Computed values

We ran r²SCAN on Sr4In2N (strontium indium nitride) in No. 141 and found that its percentage lattice strain Δa/a at 1% volume dilatation is 0.30 and its Δc/c0 in percent at a ΔV/V0 of 1% is 0.41. When orthorhombic NiSiTi is calculated with r²SCAN, the percentage lattice strain Δa/a at 1% volume dilatation is 0.36, the percent change in lattice parameter b per 1% change in volume is 0.34 and the Δc/c0 in percent at a ΔV/V0 of 1% is 0.30. When SbSc2Te in No. 194 is calculated with r2SCAN+rVV10, the percentage lattice strain Δa/a at 1% volume dilatation is 0.36 and the Δc/c0 in percent at a ΔV/V0 of 1% is 0.28. We ran r2SCAN+rVV10 on Cu2GeTe3 in Imm2 and found that its percentage lattice strain Δa/a at 1% volume dilatation is 0.31, its percent change in lattice parameter b per 1% change in volume is 0.32 and its Δc/c0 in percent at a ΔV/V0 of 1% is 0.37. When ZrTa2N (zirconium tantalum nitride) in No. 129 is calculated with r²SCAN, the percentage lattice strain Δa/a at 1% volume dilatation is 0.37 and the Δc/c0 in percent at a ΔV/V0 of 1% is 0.26. We ran r²SCAN on tetragonal strontium zirconium oxide and found that its percentage lattice strain Δa/a at 1% volume dilatation is 0.39 and its Δc/c0 in percent at a ΔV/V0 of 1% is 0.23. When B2CoFe4P in No. 140 is calculated with r²SCAN, the percentage lattice strain Δa/a at 1% volume dilatation is 0.32 and the Δc/c0 in percent at a ΔV/V0 of 1% is 0.36. We ran r²SCAN on YCuSi in P63/mmc and found that its percentage lattice strain Δa/a at 1% volume dilatation is 0.20 and its Δc/c0 in percent at a ΔV/V0 of 1% is 0.61. When BaYAlS4 (barium yttrium aluminum sulfide) in No. 11 is calculated with r2SCAN+rVV10, the percentage lattice strain Δa/a at 1% volume dilatation is 0.33, the percent change in lattice parameter b per 1% change in volume is 0.44 and the Δc/c0 in percent at a ΔV/V0 of 1% is 0.18. When La4MnOSe6 in No. 186 is calculated with r²SCAN, the percentage lattice strain Δa/a at 1% volume dilatation is 0.33 and the Δc/c0 in percent at a ΔV/V0 of 1% is 0.33. We ran r²SCAN on CHf2N in No. 166 and found that its percentage lattice strain Δa/a at 1% volume dilatation is 0.33 and its Δc/c0 in percent at a ΔV/V0 of 1% is 0.34. When cristobalite-type germanium oxide in No. 92 is calculated with r²SCAN, the percentage lattice strain Δa/a at 1% volume dilatation is 0.34 and the Δc/c0 in percent at a ΔV/V0 of 1% is 0.32.